Computed values

DFT (PBEsol) run on beta-Si3N4, Li_i^{0}, in the silicon-rich limit, using a cell of 28 atoms finished: defect formation enthalpy ΔH_f = 2.01 eV
DFT (PBEsol) run on ZrNb2 (space group #227), Va_Nb^{0}, in the zirconium-rich limit, using a cell of 24 atoms finished: defect formation enthalpy ΔH_f = 1.49 eV
DFT (PBE) run on Mo3ReS8 (space group #25), Va_S^{0} (site 2 of 4), pure-element reservoirs, 24-atom supercell (remark: doubtful: it includes the strain energy of another functional's geometry) finished: defect formation enthalpy ΔH_f = 1.41 eV
PET-MAD-S 1.6 (machine-learned potential) run on PtSe2, neutral Pt vacancy in a sheet, 36-atom cell, Pt-rich finished: defect formation enthalpy ΔH_f = 3.69 eV
WC run on ordered CdS0.6Se0.4 (space group #8), Va_Cd^{0} (site 1 of 5), pure-element reservoirs, 30-atom supercell (remark: doubtful: it includes the strain energy of another functional's geometry) finished: defect formation enthalpy ΔH_f = 3.89 eV
SevenNet-0+D3(BJ) (machine-learned potential) run on ordered In0.25Ga0.75Se0.5S0.5 (space group #156), Va_S^{0} (next to 3 Ga), pure-element reservoirs, 32-atom supercell finished: defect formation enthalpy ΔH_f = 2.50 eV
DFT (PBE) run on Be4ReGa (space group #216), Va_Ga^{0}, pure-element reservoirs, 24-atom supercell (remark: doubtful: it includes the strain energy of another functional's geometry) finished: defect formation enthalpy ΔH_f = 1.67 eV
DFT (PBEsol) run on SrCuP (space group #194), Va_P^{0}, pure-element reservoirs, 24-atom supercell finished: defect formation enthalpy ΔH_f = 3.68 eV
DFT-LDA run on CdHg3Te4 (space group Pmm2), neutral Te interstitial, 32-atom cell, from the pure elements (remark: doubtful: it includes the strain energy of another functional's geometry) finished: defect formation enthalpy ΔH_f = 1.38 eV
PBE+D3(BJ) run on WVS4 (space group #38), S_W^{0}, in-plane strain: -3% biaxial, plane: (10-10), cell size: 24 atoms, μ_i = μ_i(pure element) finished: defect formation enthalpy ΔH_f = 5.79 eV
DFT (PBE) run on ZnIn2Se4 (space group #82), Zn_In^{0} (site 1 of 2), pure-element reservoirs, 35-atom supercell (remark: doubtful: it includes the strain energy of another functional's geometry) finished: defect formation enthalpy ΔH_f = 0.66 eV
MACE-MPA-0 (machine-learned potential) run on In3GaP4 (space group P-4m2), neutral Cu interstitial, under +1.6% of biaxial strain in the (001) plane (on the ordered crystal's own axes), 32-atom cell, from the pure elements finished: defect formation enthalpy ΔH_f = 1.26 eV
DFT (PBE) run on TiGeSi (space group #15), Va_Ti^{0}, pure-element reservoirs, 36-atom supercell finished: defect formation enthalpy ΔH_f = 3.34 eV
PET-MAD-S 1.6 (machine-learned potential) run on SrHfSe6, Va_Se^{0} (13-fold site) in a sheet, pure-element reservoirs, 32-atom supercell finished: defect formation enthalpy ΔH_f = 1.63 eV
DFT (PBEsol) run on Ga2PAs (space group R3m), neutral P vacancy (site 2 of 2), 32-atom cell, from the pure elements finished: defect formation enthalpy ΔH_f = 3.09 eV
PET-OMAD-S (machine-learned potential) run on Pb2SnTiO6 (space group #99), Pb_Sn^{0}, pure-element reservoirs, 40-atom supercell finished: defect formation enthalpy ΔH_f = 2.98 eV
DFT-LDA run on Nb2WMoSe8 (space group Pmm2), neutral He interstitial, 24-atom cell, from the pure elements (remark: doubtful: it includes the strain energy of another functional's geometry) finished: defect formation enthalpy ΔH_f = 0.40 eV
DFT (PBEsol) run on Hf2InC MAX phase (space group P63/mmc), neutral In vacancy, 32-atom cell, from the pure elements finished: defect formation enthalpy ΔH_f = 3.03 eV
PET-OMAD-S+D3(BJ) (machine-learned potential) run on IrSi (space group #198), Va_Si^{0}, in the iridium-rich limit, using a cell of 32 atoms finished: defect formation enthalpy ΔH_f = 0.55 eV
DFT (PBE) run on Mg2CdZnO4 (space group Cm), neutral Mg-on-Cd antisite, 32-atom cell, from the pure elements finished: defect formation enthalpy ΔH_f = -3.38 eV
PBEsol+D3(BJ) run on ordered In0.75Ga0.25Te0.5Se0.5 (space group #156), Va_Te^{0} (site 1 of 2), pure-element reservoirs, 32-atom supercell (remark: doubtful: it includes the strain energy of another functional's geometry) finished: defect formation enthalpy ΔH_f = 2.02 eV
DFT (PBE) run on Sc5InN6 (space group #10), In_Sc^{0} (site 2 of 3), pure-element reservoirs, 24-atom supercell finished: defect formation enthalpy ΔH_f = 4.80 eV
DFT (PBE) run on ordered In0.5Ga0.5P0.75As0.25 (space group #25), In_As^{0}, pure-element reservoirs, 32-atom supercell (remark: doubtful: it includes the strain energy of another functional's geometry) finished: defect formation enthalpy ΔH_f = 2.32 eV
DFT (PBEsol) run on spinel CoCr2O4, Va_Co^{0}, pure-element reservoirs, 28-atom supercell finished: defect formation enthalpy ΔH_f = 0.20 eV